Calculated properties

According to r2SCAN molecular dynamics, the recoil ejection of F from the surface of α-quartz SiO2(0001) with 9.7 geminal silanols per nm², then modified (added HF: 0.7 per nm²) (kick along the outward normal to the F atom, which has 1 F-Si bond to the surface and lies 2.44 Å below the highest atom, 1.44 nm² cell at 0 K, one trajectory after a recoil of 10.22 eV) has a force pulling the F atom back toward the surface at 57.2 fs of 0.50 eV/Å and a force pulling the F atom back toward the surface at 70.7 fs of 0.33 eV/Å.
At the r2SCAN molecular dynamics level, the recoil ejection of F from the surface of initially bare Si(100), with buckled dimers (p(2×2)), then modified (added HF: 0.8 per nm²) (kick along the outward normal to the F atom, which has 1 F-Si bond to the surface and is outermost, 1.18 nm² cell at 0 K, one trajectory after a recoil of 6.822 eV) shows a force pulling the F atom back toward the surface at 6.76 fs of 3.84 eV/Å, a force pulling the F atom back toward the surface at 14.83 fs of 3.00 eV/Å, a force pulling the F atom back toward the surface at 23.83 fs of 2.15 eV/Å, a force pulling the F atom back toward the surface at 35.83 fs of 1.08 eV/Å and a force pulling the F atom back toward the surface at 49.33 fs of 0.51 eV/Å.
At the r2SCAN molecular dynamics level, the recoil ejection of F from the surface of m-HfO2(-111) fluorinated to 18.3 F atoms/nm² (kick along the outward normal to the F atom, which has 2 F-Hf bonds to the surface and lies 0.78 Å below the highest atom, 1.31 nm² cell at 0 K, one trajectory after a recoil of 8.674 eV) shows a force pulling the F atom back toward the surface at 5.89 fs of 3.79 eV/Å, a force pulling the F atom back toward the surface at 12.54 fs of 3.54 eV/Å, a force pulling the F atom back toward the surface at 19.02 fs of 2.76 eV/Å, a force pulling the F atom back toward the surface at 28.17 fs of 1.85 eV/Å, a force pulling the F atom back toward the surface at 38.96 fs of 0.97 eV/Å and a force pulling the F atom back toward the surface at 51.13 fs of 0.58 eV/Å.